Compound	Case	Functional	Remark	Result
Si(001)-(2×1):H surface	band of the bend of SiH bonded to three Si (the higher in wavenumber of 2 such; one mode per cell) at the reacting site after the step BH3(g) + H* → BH2* + H2(g) (at a surface Ge atom next to Si), simulation cell of 2.4 nm²	PBEsol	not checked against measurements; the product may have lower forms; rough, from few k-points	in-plane IR intensity per cell (x + y) 340 km/mol
α-cristobalite SiO2(101) with 4.9 single silanols per nm²	band of the bend of OH bonded to Si (mixed with the motion of the slab's own bonds; Si-O stretch of OH bonded to Si; the higher in wavenumber of 2 such; 5 modes per cell) at the reacting site before the step O-H* + Si(nPr)(OMe)3 → O-Si(nPr)(OMe)2* + MeOH, 1.6 nm² cell	r2SCAN+rVV10	not checked against measurements	infrared intensity per cell for polarization perpendicular to the surface 170 km/mol